First-principles data

Task: estimate the transition-state theory on HSE06-D3(BJ)//r2SCAN+rVV10 result for the reaction [C4H10O3P]H* + MoO2Cl2 → [C4H10O3P]MoO2Cl* + HCl at a full inhibitor layer of butylphosphonic acid (bound by BuPO3H2 + OH* → PC4H10O3* + H2O; 4.5 per nm²) on hydroxylated m-ZrO2(-111) with 4.5 × 10¹⁴ bridging OH/cm² (1.33 nm² periodic slab, gas held at 10 Pa) (remark: not checked against measurements; a chelated product may be lower; an unconfirmed saddle; the reference layer relaxed to a lower form; with estimated vibrations).
Answer: log kb (base 10, backward reaction, s⁻¹) at 400 °C 7.9

Q: What does transition-state theory on r2SCAN+rVV10 give for the reaction HfCp(NMe2)3 → C11H22HfN3* + H* (by C-H scission; HfCp(NMe2)3 = (cyclopentadienyl)tris(dimethylamido)hafnium) at a full inhibitor layer of pyrrole (bound by pyrrole → C4H4N* + ½ H2; 4.0 per nm²), less one molecule per cell, on clean Cu(111) (1.48 nm² periodic slab, gas held at 10 Pa) (remark: not checked against measurements; a product has no bond to the surface, and might desorb; with estimated vibrations)?
A: The log kb (base 10, backward reaction, s⁻¹) at 250 °C is 10.9.

Task: estimate the transition-state theory on optB88-vdW//r2SCAN+rVV10 result for the reaction RuCp2 → C10H9Ru* + H* (by C-H scission, on the surface's metal atoms; RuCp2 = bis(cyclopentadienyl)ruthenium) at a full inhibitor layer of 3-hexyne (bound by hexyne → C6H9* + ½ H2; 2.8 per nm²) on pristine TiN(100) (1.78 nm² periodic slab, gas held at 10 Pa) (remark: not checked against measurements; a higher saddle may lie on the way; an unconfirmed saddle; with estimated vibrations).
Answer: log kb (base 10, backward reaction, s⁻¹) at 250 °C 6.2 and log10 of the fraction of impinging molecules that react at 250 °C -24.2

Task: estimate the transition-state theory on r2SCAN+rVV10 result for the reaction MoCp2H2 → C10H11Mo* + H* (by C-H scission; MoCp2H2 = bis(cyclopentadienyl)dihydridomolybdenum) at a full inhibitor layer of acetic acid (bound by AcOH → C2H3O2* + ½ H2; 7.4 per nm²), less one molecule per cell, on bare W(110) (1.48 nm² cell, gas at 10 Pa) (remark: not checked against measurements; a higher saddle may lie on the way; a product has no bond to the surface, and might desorb; with estimated vibrations).
Answer: log kb (base 10, backward reaction, s⁻¹) at 250 °C -3.5

Q: What does transition-state theory on rev-vdW-DF2//r2SCAN+rVV10 give for the reaction [C2H5O]* + MoCl5 → Cl* + [C2H5O]MoCl4 at a full inhibitor layer of ethanol (bound by EtOH + OH* → C2H5O* + H2O; 5.6 per nm²) on model native oxide of Cu: Cu2O(100), bridging OH coverage 5.6 per nm² (1.43 nm² periodic slab, gas held at 10 Pa) (remark: not checked against measurements; from a constrained structure, not a true saddle; other bonds change too; with estimated vibrations)?
A: The log kb (base 10, backward reaction, s⁻¹) at 400 °C is 4.3.

Task: estimate the transition-state theory on HSE06-D3(BJ)//r2SCAN+rVV10 result for the reaction O-H* + HfCp2Me2 → O-Hf(C5H5)2Me* + CH4 (HfCp2Me2 = bis(cyclopentadienyl)dimethylhafnium) on amorphous Al2O3 with 7.2×10¹⁴ OH/cm² (1.11 nm² periodic slab, gas held at 10 Pa) (remark: r2SCAN+rVV10 missed its lab check on sticking probabilities; one patch of a glass that a learned potential made; the slab has a lower form).
Answer: log kb (base 10, backward reaction, s⁻¹) at 250 °C -8.1 and log10 of the fraction of impinging molecules that react at 250 °C -0.1

Task: estimate the transition-state theory on HSE06-D3(BJ)//r2SCAN+rVV10 result for the reaction MoCl5 → MoCl4* + Cl* at a full inhibitor layer of 3-hexyne (bound by hexyne + H* → C6H11*; 2.7 per nm²) on amorphous MoO3 with 4.1 OH per nm² (a model of molybdenum's native oxide) (1.46 nm² cell, gas at 10 Pa) (remark: not checked against measurements; a product has no bond to the surface, and might desorb; a surface atom is drawn up, over an unknown barrier; an unconfirmed saddle; its electronic state is in doubt; may be too low, as electrons probably enter the slab's coarsely sampled conduction band; one patch of a glass that a learned potential made; with estimated vibrations).
Answer: log kb (base 10, backward reaction, s⁻¹) at 400 °C 8.5

Task: estimate the transition-state theory on HSE06-D3(BJ)//r2SCAN+rVV10 result for the reaction O-H* + SiMe3(NEt2) → O-SiMe3* + HNEt2 (SiMe3(NEt2) = (diethylamino)trimethylsilane) on amorphous SiO2 with 4.1×10¹⁴ OH/cm² (1.45 nm² periodic slab, gas held at 10 Pa) (remark: r2SCAN+rVV10 missed its lab check on sticking probabilities; one patch of a glass that a learned potential made; the reference surface relaxed to a lower form; the slab has a lower form).
Answer: log kb (base 10, backward reaction, s⁻¹) at 250 °C 0.6 and log10 of the fraction of impinging molecules that react at 250 °C -2.3

Q: What does transition-state theory on optB88-vdW//r2SCAN+rVV10 give for the reaction MoO2Br2 → MoO2* + Br* + Br* (in which further bonds part too) on clean (001) surface of C54-type TiSi2 (1.57 nm² periodic slab, gas held at 10 Pa) (remark: r2SCAN+rVV10 missed its lab check on sticking probabilities; a lower path may exist; its electronic state is in doubt; other bonds change too; the slab has a lower form)?
A: The log kb (base 10, backward reaction, s⁻¹) at 250 °C is 5.5 and the log10 of the fraction of impinging molecules that react at 250 °C is 0.0.

Task: estimate the transition-state theory on r2SCAN+rVV10 result for the reaction C6H17N2Si* + H2O → SiMe2(NMe2)2 + OH* at a full inhibitor layer of bis(dimethylamino)dimethylsilane (bound by SiMe2(NMe2)2 → SiC6H17N2* + ½ H2; 2.0 per nm²) on clean Mo(110) (1.54 nm² periodic slab, gas held at 10 Pa) (remark: this method missed its lab check on layers' densities and losses; other bonds change too).
Answer: log kb (base 10, backward reaction, s⁻¹) at 250 °C 2.2, EA (Arrhenius) for volatile product desorption at 250 °C 0.91 eV, log10(A_des / s⁻¹) for the gaseous product at 250 °C 21.1 and log10 of the first-order rate constant for desorption of the gaseous product in s⁻¹ at 250 °C 12.3

Q: What does transition-state theory on optB88-vdW//r2SCAN+rVV10 give for the reaction HfI4 → HfI3* + I* at a full inhibitor layer of trimethoxy(propyl)silane (bound by Si(nPr)(OMe)3 → SiC6H15O3* + ½ H2; 1.9 per nm²) on clean Ru(0001) (1.57 nm² periodic slab, gas held at 10 Pa) (remark: not checked against measurements; from a constrained structure, not a true saddle; other bonds change too; the inhibitors move aside, over an unknown barrier; the top may be a constrained point on the way into the layer; with estimated vibrations)?
A: The log kb (base 10, backward reaction, s⁻¹) at 250 °C is -8.2.

Task: estimate the transition-state theory on r2SCAN+rVV10 result for the reaction C4H9S* + H2 → BuSH + H* at a full inhibitor layer of butanethiol (bound by BuSH + OH* → C4H9S* + H2O; 4.1 per nm²) on W native oxide, modeled as a-WO3 with 4.1 OH/nm² (1.46 nm² periodic slab, gas held at 10 Pa) (remark: this method missed its lab check on layers' densities and losses; one patch of a glass that a learned potential made).
Answer: log kb (base 10, backward reaction, s⁻¹) at 250 °C 7.2 and log10 of the fraction of impinging molecules that react at 250 °C -16.6

Task: estimate the transition-state theory on rev-vdW-DF2//r2SCAN+rVV10 result for the reaction [C2H3O2]* + MoCl5 → Cl* + [C2H3O2]MoCl4* at a full inhibitor layer of acetic acid (bound by AcOH + OH* → C2H3O2* + H2O; 5.7 per nm²) on wurtzite-type CoO(0001) surface with a bridging OH coverage of 5.7 nm⁻² (model of the native oxide of Co) (1.40 nm² periodic slab, gas held at 10 Pa) (remark: not checked against measurements; from a constrained structure, not a true saddle; its electronic state is in doubt; other bonds change too; this method nearly closes the oxide's gap; with estimated vibrations).
Answer: log kb (base 10, backward reaction, s⁻¹) at 400 °C 8.4

Task: estimate the transition-state theory on optB88-vdW//r2SCAN+rVV10 result for the reaction pyridine → C5H5N(H)* (in which the surface's O-H bond parts, with what it took from the surface in brackets) on amorphous Ta2O5 with 4.7×10¹⁴ OH/cm² (1.27 nm² periodic slab, gas held at 10 Pa) (remark: r2SCAN+rVV10 missed its lab check on sticking probabilities; from a constrained structure, not a true saddle; one patch of a glass that a learned potential made; the product isn't quite the equation's; the slab has a lower form; with estimated vibrations).
Answer: log kb (base 10, backward reaction, s⁻¹) at 250 °C 12.2

Task: estimate the transition-state theory on rev-vdW-DF2//r2SCAN+rVV10 result for the reaction Hf(NEtMe)4 → HfC12H32N4(H)* (in which the surface's O-H bond parts, with what it took from the surface in brackets; Hf(NEtMe)4 = tetrakis(ethylmethylamido)hafnium) at a full inhibitor layer of aniline (bound by aniline + OH* → C6H6N* + H2O; 4.2 per nm²), less one molecule per cell, on amorphous HfO2 with 6.7×10¹⁴ OH/cm² (1.19 nm² periodic slab, gas held at 10 Pa) (remark: not checked against measurements; one patch of a glass that a learned potential made; with estimated vibrations).
Answer: log kb (base 10, backward reaction, s⁻¹) at 250 °C 10.2

Task: estimate the transition-state theory on rev-vdW-DF2//r2SCAN+rVV10 result for the reaction O-H* + Hf(NMe2)4 → O-Hf(NMe2)3* + HNMe2 (Hf(NMe2)4 = tetrakis(dimethylamido)hafnium) on disordered RuO2/Ru(0001) with 3.8 OH nm⁻², a stand-in for ruthenium's native oxide (1.57 nm² periodic slab, gas held at 10 Pa) (remark: this method missed its lab check on sticking probabilities; its electronic state is in doubt; one patch of a glass that a learned potential made).
Answer: log kb (base 10, backward reaction, s⁻¹) at 250 °C 10.7 and log10 of the fraction of impinging molecules that react at 250 °C 0.0

Task: estimate the transition-state theory on r2SCAN+rVV10 result for the reaction N-H* + MoOF4 → N-MoOF3* + HF on amorphous Si3N4 with 4.3 NH2 and 4.3 NH per nm² (1.16 nm² cell, gas at 10 Pa) (remark: this method missed its lab check on sticking probabilities; its edge-sharing tetrahedra may be unusually reactive; one patch of a glass that a learned potential made; the slab has a lower form; with estimated vibrations).
Answer: log kb (base 10, backward reaction, s⁻¹) at 250 °C 10.3 and log10 of the fraction of impinging molecules that react at 250 °C 0.0

Q: What does transition-state theory on rev-vdW-DF2//r2SCAN+rVV10 give for the reaction MoF6 → MoF5* + F* on clean Co(0001) (0.84 nm² periodic slab, gas held at 10 Pa) (remark: this method missed its lab check on sticking probabilities; other bonds change too)?
A: The log kb (base 10, backward reaction, s⁻¹) at 250 °C is 4.8.

Task: estimate the transition-state theory on optB88-vdW//r2SCAN+rVV10 result for the reaction N-H* + MoCp2H2 → N-MoH2(C5H5)* + CpH (MoCp2H2 = bis(cyclopentadienyl)dihydridomolybdenum) on AlN(0001), with NH2 on three in four of the top Al atoms and NH3 on the rest (1.00 nm² cell, gas at 10 Pa) (remark: r2SCAN+rVV10 missed its lab check on sticking probabilities; other bonds change too; the polar slab has an unscreened field).
Answer: log kb (base 10, backward reaction, s⁻¹) at 250 °C 7.6